First-principles data

Within HSE06 (partly with r²SCAN force constants) + T-matrix and Boltzmann transport, Sb on Si's site in 4H-SiC (P63mc) (4H polytype, hexagonal (h) Si site, charge +1, no free-carrier scattering, 1e20 defects/cm³) (remark: the same calculation in r2SCAN missed its lab check on dopants that give free carriers; the defect's scattering is probably a little low; from a small supercell, whose images affect the defect strongly) is found to have a lattice thermal conductivity at 300 K (perpendicular to c) of 182 W/(m K) and a lattice thermal conductivity at 300 K (along c) of 159 W/(m K).
Interstitial Fe in wurtzite AlN (P63mc) (neutral, 2 unpaired electrons, 1e20 defects/cm³, averaged over directions) was studied in PBEsol (partly with r²SCAN force constants) + T-matrix and Boltzmann transport (remark: the same calculation in r2SCAN missed its lab check; leaves out scattering by the defect's spin or reorientation), where its lattice thermal conductivity at 300 K (free paths limited by boundaries to 20 nm) equals 26.2 W/(m K), its lattice thermal conductivity at 300 K (free paths limited by boundaries to 100 nm) equals 51.0 W/(m K) and its lattice thermal conductivity at 300 K (free paths limited by boundaries to 1000 nm) equals 79.5 W/(m K).
Within HSE06 (partly with r²SCAN force constants) + T-matrix and Boltzmann transport, Fe at an interstitial site in silicon (net charge: +1, unpaired electrons: 3, free-carrier scattering omitted) (remark: the same calculation in r2SCAN missed its lab check on dopants that give free carriers; leaves out scattering by the defect's spin or reorientation; rough, as its electronic state depends on the k-points) is found to have a lattice thermal conductivity at 300 K (1e17 defects/cm³) of 173 W/(m K), a lattice thermal conductivity at 300 K (1e18 defects/cm³) of 169 W/(m K), a lattice thermal conductivity at 300 K (1e19 defects/cm³) of 144 W/(m K), a lattice thermal conductivity at 300 K (1e20 defects/cm³) of 84.2 W/(m K) and a lattice thermal conductivity at 300 K (1e21 defects/cm³) of 33.5 W/(m K).
Interstitial F in alpha-Al2O3 (R-3c) (charge -1, no free-carrier scattering, averaged over directions) was studied in r²SCAN + T-matrix and Boltzmann transport (remark: this method missed its lab check on dopants that give free carriers; the defect's scattering is probably a little low), where its lattice thermal conductivity at 300 K (1e17 defects/cm³) equals 39.5 W/(m K), its lattice thermal conductivity at 300 K (1e18 defects/cm³) equals 39.4 W/(m K), its lattice thermal conductivity at 300 K (1e19 defects/cm³) equals 38.6 W/(m K), its lattice thermal conductivity at 300 K (1e20 defects/cm³) equals 32.9 W/(m K) and its lattice thermal conductivity at 300 K (1e21 defects/cm³) equals 19.6 W/(m K).
Within r²SCAN + T-matrix and Boltzmann transport, Hf on Al's site in zinc-blende AlAs (F-43m) (charge +1, no free-carrier scattering, 1e20 defects/cm³) (remark: this method missed its lab check on dopants that give free carriers) is found to have a lattice thermal conductivity at 300 K (with only the defect's mass change) of 33.1 W/(m K).